DFT results

Compound  Space group  System  Functional  Conduction band minimum below the vacuum level [eV]
InGaSb2(11-20) surface  P3m1, #156  film thickness 9.1 Å  HSE06+D3(BJ)  3.7
Ga3Al2As2Sb3  R3m  (11-20) surface, 8.5 Å film  DFT-PBE  4.0
TiBi2AlO6(11-20) surface  R-3, #148  film thickness 5.5 Å  DFT (LDA)  3.8
HfZrS4  P2/m, #10  ultrathin sheet, 2 monolayers  vdW-DF-cx  5.3